Calculated properties

Formula & Symmetry & Case & Method & Remark & Result \\
\hline
beta-Ga2O3 & C2/m & C on O's site next to N on O's site, charge +3, at a 3-fold site of O, C1 symmetry, local vibrational mode: the highest of 2, shared by the defect's C and N & r²SCAN & its lab check passed, but had no case like this; the structure may be metastable in r2SCAN & ν_harm 1493 cm^-1; harmonic LVM frequency (defect nitrogen as ¹⁵N instead of ¹⁴N) 1472 cm^-1; harmonic wavenumber ν̃ with the defect's carbon-12 atom replaced by carbon-13 1461 cm^-1 \\
amorphous SiO2 surface with 4.1 OH groups per nm² & - & band of the symmetric Si-O stretch of O bonded to C and Si (mixed with the skeletal bend at Si bonded to C and three O; Si-C stretch of CH2 bonded to C and Si; one mode per cell) at the reacting site after the step O-H* + Si(nPr)(OMe)3 → O-Si(nPr)(OMe)2* + MeOH, 1.5 nm² cell & rev-vdW-DF2 & such values missed their lab check in r2SCAN+rVV10; one small patch, and a learned potential made the glass; the product may have lower forms & ν̃_harm 779 cm^-1 \\
Si(001)-2×1 with adsorbed H on all spectator sites & - & band of the Ge-H stretch of GeH2 bonded to two Si (the higher in wavenumber of 2 such; one mode per cell) at the reacting site before the step Cl* + H* → HCl(g) (with one atom from each of two neighbouring top atoms that aren't dimerised (SiH-Cl and GeH-H); each site atom also has an outer H), 2.4 nm² cell & r2SCAN+rVV10 & - & ν̃_harm 2153 cm^-1; anharmonicity-corrected wavenumber (Morse model) 2076 cm^-1; harmonic wavenumber with deuterium substituted for hydrogen 1533 cm^-1 \\
hydroxylated (001)-oriented monoclinic HfO2 surface with 7.6 × 10¹⁴ bridging OH/cm² & - & band of the bend of OH bonded to two Hf (the highest in wavenumber of 3 such; 2 modes per cell) at the reacting site before the step O-H* + SiMe3(NMe2) → O-SiMe3* + HNMe2, 1.1 nm² cell & r2SCAN+rVV10 & such values missed their lab check in r2SCAN+rVV10 & intensity-weighted mean harmonic frequency 1108 cm^-1; harmonic wavenumber with deuterium substituted for hydrogen 803 cm^-1 \\
Si3N4(0001) (β phase, clean surface) & - & band of the antisymmetric C-H stretch of CH2 bonded to C and N (one mode per cell) at the reacting site after the step Hf(NEtMe)4 → Hf(NEtMe)3* + NEtMe*, 1.5 nm² cell & PBEsol & such values missed their lab check in r2SCAN+rVV10; the product may have lower forms & ν̃_harm 2848 cm^-1 \\
AlN(10-10) surface with each top-layer Al capped by one NH2 and each top-layer N by one H & - & band of the wag of NH2 bonded to Al (one mode per cell) at the reacting site after the step N-H* + HfCl4 → N-HfCl3* + HCl, 0.9 nm² cell & r2SCAN+rVV10 & noisy force constants; the product may have lower forms; less sure, as it couples to atoms that were held & ν̃_harm 480 cm^-1; harmonic wavenumber with deuterium substituted for hydrogen 353 cm^-1 \\
4H-SiC & P63mc & interstitial N, 4H polytype, charge 0, Cs symmetry, local vibrational mode: the highest of 4, mainly a stretch of C-N & PBEsol at r2SCAN's lattice & - & ν_harm 1325 cm^-1 \\
cubic Sc2O3 & Ia-3 & interstitial H, charge +1, C1 symmetry, local vibrational mode: the highest of 3, mainly a stretch of O-H & r²SCAN & rough, as the stretch pulls hard on its neighbours & ν_harm 3081 cm^-1; harmonic wavenumber with deuterium substituted for the hydrogen atom of the defect 2247 cm^-1; harmonic wavenumber after ¹⁶O → ¹⁸O isotopic substitution of one oxygen atom 1.00 Å from the defect's hydrogen 3071 cm^-1 \\
alpha-Al2O3 & - & H_i-C_O associate, charge +1, C1 symmetry, local vibrational mode: the 3rd highest of 3, a bend or wag of H across its bond to C & r²SCAN & - & ν_harm 1103 cm^-1; harmonic wavenumber ν̃ with the defect's carbon-12 atom replaced by carbon-13 1101 cm^-1; harmonic wavenumber after ¹⁶O → ¹⁸O isotopic substitution of one oxygen atom 1.71 Å from the defect's carbon 1101 cm^-1 \\